First-principles data

Within DFT-r2SCAN, a Sc-on-Ti substitution in TiC (Fm-3m, no. 225) (rich limits from the elemental reference phases or the onset of spontaneous vacancy formation, neglecting secondary compound phases) (remark: not checked against measurements) is found to have a defect formation energy of dissolved Sc, Ti-rich chemical potentials, bulk Sc reference of 0.02 eV and a defect formation energy of dissolved Sc, C-rich chemical potentials, bulk Sc reference of -0.78 eV. Within r2SCAN with HSE06 band edges, K at an interstitial site in zinc-blende BP (μi = μi(pure element) for every species) (remark: a lower state may be missing; not converged with the cell's size; not checked against measurements) is found to have a defect formation energy at mid-gap of 10.89 eV and a most stable charge state with the Fermi level at midgap of 1 e. Within DFT-HSE06, a Ni-on-Si substitution in sinoite (Si2N2O) (charge 0, spin 2, about C1 symmetry, nucleus: Ni with 1 O at 1.77 Å and 3 N at 1.84 to 1.90 Å, part of the defect and with the most spin) (remark: transition-metal guests' couplings missed their lab check; much of the isotropic part may be the PAW potential's error; the orbital term is left out, and may be large) is found to have an A_iso(⁶¹Ni) of 50.7 MHz. the aqueous cleavage of the In-N bond of In(OH)2(H2O)-NHIn(OH)2(H2O) (a cluster model of InN) by HF2⁻ (3 further explicit waters, etchant at 1 mol/L, a path on which the metal first binds the new group) was studied in ωB97M-V/SMD//B3LYP-D4 (remark: this method missed its lab check; includes the metal's uptake of water; the metal may hold too few waters; forms with a further bridge, which can be much lower, were left out), where its electronic energy of TS2 (In–F bond formation) relative to separated reactants equals -130.7 kJ mol⁻¹. Within DFT-HSE06, Mg-Mo co-doped m-ZrO2 (P21/c), 6.25 cat% Mg and 6.25 cat% Mo (relaxed lattice parameters and positions (zero stress), one Zr28Mg2Mo2O64 SQS, no configurational averaging) is found to have a direction-averaged clamped-strain static permittivity of 21.4, a smallest eigenvalue of the static εr tensor at zero strain change of 16.9, an intermediate principal low-frequency dielectric constant at constant strain, ionic plus electronic of 22.8 and a largest principal low-frequency dielectric constant, clamped (fixed strain) of 24.5. A Tc-on-Al substitution in AlN (total magnetization (μB): 1 for q = +1, 0 for q = 0) was studied in DFT-HSE06 (remark: such values missed their lab check), where its photoluminescence linewidth at 0 K for recombination of a conduction-band electron with the defect in charge state +1 equals 0.49 eV and its 0 K emission peak width (FWHM) for capture of a VBM hole by the 0 charge state equals 0.50 eV. Within RPBE on rescaled rev-vdW-DF2 geometries, substitutional Pd on one Sc site 2.6 Å below the Sc-terminated ScSi(010) surface (c < a < b setting) (remark: the same calculation in rev-vdW-DF2 missed its lab check on pure metals) is found to have a ΔE_sub (Pd from Pd(s), Sc to Sc(s)) of 1.36 eV and a segregation energy relative to the equivalent site 4.8 Å below the surface (negative if this site is favored) of -0.01 eV. Within PBEsol ΔSCF on r2SCAN+rVV10 geometries, a Si atom (in Cl2HSi; bonded to H and 2 Cl, and to P of the surface) of reacted SiHCl3 (split into Cl2HSi (on P) and Cl (on In)) on InP(110) (clean surface) (surface coverage 0.68 nm⁻²) (remark: its lab check passed, but had no case like this; other products may be lower) is found to have a Si 2p3/2 binding energy (referenced to the vacuum level of the adsorbate-free surface, calibrated to one measured line) of 107.08 eV. Within PBEsol on r2SCAN+rVV10 geometries, a polar o-phase (Pca21) Hf0.5Zr0.5O2 (111) layer between two grounded Rh (111) contacts (6 cation planes thick, ordered alloy, fcc Rh strained to fit the film, abrupt single-domain model, polarization counted from cubic fluorite, with 1 O removed for each outermost cation at its top interface, polarized away from the top interface) (remark: not checked against measurements) is found to have a through-thickness electric field in the film (positive along P, negative against it) of 2.7 MV/cm. The V_Al–He complex in TiAlN2 (I4_1/amd, no. 141) (He next to 6 N and 4 Al, one Ti atom moved from its own site to a site of Al, including the vacancy's formation, He taken from He gas, removed Al referred to the pure element) was studied in PBEsol on rescaled r2SCAN geometries (remark: not checked against measurements), where its solution energy without ZPE correction equals 2.65 eV and its ZPE-corrected solution energy (ZPE from r2SCAN) equals 2.76 eV. Within DD-PBE0 on HSE06 geometries, Ta at an interstitial site in corundum (Al2O3) (charge +2, spin 1/2, about Ci symmetry, nucleus: O with 4 Al at 1.88 to 2.20 Å and 1 Ta at 2.11 Å, 2.11 Å from the atom with the most spin, mean of 2 alike) (remark: this charge is never the stable one; the sign means little, as η is near 1) is found to have an electric quadrupole interaction constant eQV_zz/h of O-17 of -1.15 MHz. Within HSE06 on r2SCAN geometries, an O atom (bonded to 3 In; 3.96 Å from the defect) at interstitial H (charge +1; as a hydroxyl; nearest metals In at 2.6 Å, In at 2.6 Å, In at 2.6 Å, In at 2.8 Å and In at 3.4 Å) in amorphous In-Zn-O with In:Zn = 5:1 (remark: such values missed their lab check; a learned potential made the glass) is found to have a ¹⁷O QCC (C_Q) of 5.62 MHz.